DFT results

r2SCAN+rVV10 predicts that RuCrTe3 [Pm, No. 6] has a formation energy of -0.34 eV per atom.
r2SCAN gives CoMn2Ge [Cm, No. 8] a modulus of elasticity in shear of 53 GPa and a Young's modulus E of 133 GPa.
r2SCAN+U gives Mn2SiTeF6 [C2] a formation energy of -2.65 eV per atom.
r2SCAN predicts that WSr3Te5 [Pm, No. 6] has a volume per atom of 34.5 Å³ per atom.